DFT results

4H-silicon carbide, (Va_C + Si_C) complex, 4H polytype, charge -1, spin 1/2, on the quasi-cubic site of C and the quasi-cubic site of C, about C1 symmetry, nucleus: Si with 4 Si at 2.17 to 2.22 Å, part of the defect, 3.35 Å from the atom with the most spin; r²SCAN on HSE06 geometries; atomic spin population (Voronoi partitioning) 0.004 electrons
beta-Si3N4 (P63/m), Mg on Si's site next to interstitial H, charge 0, spin 1/2, about Cs symmetry, nucleus: Si with 4 N at 1.74 Å, 3.3 Å from the atom with the most spin, mean of 2 alike; r²SCAN on HSE06 geometries; atomic spin population (Voronoi partitioning) 0.000 electrons
diamond cubic Si (Fd-3m), Zn on Si's site next to interstitial C, charge -1, spin 1/2, about C2v symmetry, nucleus: Si with 4 Si at 2.34 to 2.36 Å, 5.2 Å from the atom with the most spin, mean of 4 alike; DD-PBE0 on HSE06 geometries (remark: a lower, rearranged state exists); atomic spin population (Voronoi partitioning) 0.013 electrons
monoclinic HfO2 (P21/c), interstitial Hf, charge -1, spin 1/2, about C1 symmetry, nucleus: Hf with 7 O at 2.08 to 2.32 Å and 1 Hf at 2.61 Å, 2.61 Å from the atom with the most spin; HSE06; atomic spin population (Voronoi partitioning) 0.133 electrons; local s-channel spin population (PAW-sphere projection) 0.001 electrons; atomic p spin population ρp (PAW sphere) 0.002 electrons; d-projected spin magnetization within the atom's PAW sphere 0.128 electrons
wurtzite ZnO (P63mc), Cu on Zn's site, charge 0, spin 1/2, about Cs symmetry, nucleus: O with 3 Zn at 1.96 to 1.98 Å and 1 Cu at 1.99 Å, 1.99 Å from the atom with the most spin, mean of 2 alike; r²SCAN on HSE06 geometries (remark: its structure isn't quite that of the measured centre); atomic spin population (Voronoi partitioning) 0.040 electrons
zinc-blende SiGe (F-43m), interstitial Ge, an ordered alloy, charge +1, spin 1/2, about Cs symmetry, nucleus: Si with 4 Ge at 2.42 to 2.44 Å, 2.84 Å from the atom with the most spin; DD-PBE0 on HSE06 geometries (remark: this charge is never the stable one); atomic spin population (Voronoi partitioning) 0.010 electrons
zincblende indium phosphide, Va_In, charge 0, spin 1/2, about Cs symmetry, nucleus: P with 3 P at 2.25 Å, part of the defect, 5.2 Å from the atom with the most spin; HSE06 (remark: a lower, rearranged state exists; the state is in doubt); atomic spin population (Voronoi partitioning) 0.001 electrons
quartz (silica) (P3_221), N_O, charge 0, spin 1/2, about C1 symmetry, nucleus: Si with 3 O at 1.61 to 1.62 Å and 1 N at 1.70 Å, 1.7 Å from the atom with the most spin, mean of 2 alike; HSE06; atomic spin population (Voronoi partitioning) 0.009 electrons; local s-channel spin population (PAW-sphere projection) -0.004 electrons; atomic p spin population ρp (PAW sphere) -0.006 electrons; d-projected spin magnetization within the atom's PAW sphere 0.007 electrons
hexagonal lanthanum oxide (P-3m1), (Va_La + N_O) complex, charge +1, spin 1/2, on the O site with 4 La at a mean 2.39 Å, about C1 symmetry, nucleus: La with 7 O at 2.35 to 2.61 Å and 1 N at 2.96 Å, 2.96 Å from the atom with the most spin; PBEsol on HSE06 geometries; atomic spin population (Voronoi partitioning) 0.010 electrons
monoclinic HZO (Pc), Ti_Hf, polar orthorhombic phase, Hf and Zr in alternate (001) planes, charge -1, spin 1/2, about C1 symmetry, nucleus: Hf with 7 O at 2.04 to 2.30 Å, 3.75 Å from the atom with the most spin; HSE06; atomic spin population (Voronoi partitioning) 0.002 electrons; d-projected spin magnetization within the atom's PAW sphere 0.001 electrons
rutile tin dioxide (P4_2/mnm), Ti_Sn, charge +1, spin 1/2, about C2v symmetry, nucleus: Sn with 6 O at 2.06 to 2.09 Å, 4.2 Å from the atom with the most spin, mean of 4 alike; PBEsol on HSE06 geometries; atomic spin population (Voronoi partitioning) -0.001 electrons
β-gallium oxide (C2/m), Cu_Ga, charge 0, spin 1, on the Ga site with 6 O at a mean 2.00 Å, about Cs symmetry, nucleus: Cu with 6 O at 1.94 to 2.05 Å, part of the defect and with the most spin; HSE06; atomic spin population (Voronoi partitioning) 1.096 electrons; local s-channel spin population (PAW-sphere projection) -0.007 electrons; atomic p spin population ρp (PAW sphere) -0.011 electrons; d-projected spin magnetization within the atom's PAW sphere 1.122 electrons
θ-alumina (C2/m), (Va_O + Va_Al) complex, charge 0, spin 1/2, on the Al site with 4 O at a mean 1.77 Å and the O site with 3 Al at a mean 1.83 Å, about Cs symmetry, nucleus: Al with 4 O at 1.73 to 1.80 Å, 3.21 Å from the atom with the most spin; HSE06; atomic spin population (Voronoi partitioning) -0.001 electrons
monoclinic ZrO2 (P21/c), F on O's site, charge 0, spin 1/2, on the O site with 3 Zr at a mean 2.09 Å, about C1 symmetry, nucleus: Zr with 7 O at 2.07 to 2.29 Å, 3.32 Å from the atom with the most spin; HSE06; atomic spin population (Voronoi partitioning) 0.064 electrons; local s-channel spin population (PAW-sphere projection) 0.005 electrons; d-projected spin magnetization within the atom's PAW sphere 0.044 electrons
monoclinic IGZO (P2/m), (F_i + Mg_Zn) complex, Ga and Zn ordered in rows, charge 0, spin 1/2, about C1 symmetry, nucleus: Ga with 5 O at 1.88 to 2.12 Å, 3.55 Å from the atom with the most spin; r²SCAN on HSE06 geometries (remark: a lower, rearranged state exists); atomic spin population (Voronoi partitioning) 0.001 electrons
zircon-type hafnium silicate, (H_i + Va_O) complex, charge 0, spin 1/2, about Cs symmetry, nucleus: Hf with 7 O at 2.12 to 2.25 Å, with the most spin; PBEsol on HSE06 geometries (remark: this charge is never the stable one); atomic spin population (Voronoi partitioning) 0.280 electrons
ZB gallium arsenide, Va_Ga, charge -1, spin 1, about C3v symmetry, nucleus: As with 3 Ga at 2.44 to 2.46 Å, with the most spin, mean of 3 alike; DD-PBE0 on HSE06 geometries (remark: probably depends on the cell's size); atomic spin population (Voronoi partitioning) 0.309 electrons
diamond-cubic germanium, (Va_Ge + Va_Ge) complex, at the measured lattice, charge -2, spin 1, about C2h symmetry, nucleus: Ge with 4 Ge at 2.45 to 2.46 Å, 6.71 Å from the atom with the most spin, mean of 2 alike; r²SCAN on HSE06 geometries (remark: the ground state is unsure; probably depends on the cell's size); atomic spin population (Voronoi partitioning) 0.013 electrons
wurtzite gallium nitride, Mn_Ga, charge 0, spin 2, about C3v symmetry, nucleus: Mn with 4 N at 1.91 to 2.01 Å, part of the defect and with the most spin; r²SCAN on HSE06 geometries; atomic spin population (Voronoi partitioning) 3.702 electrons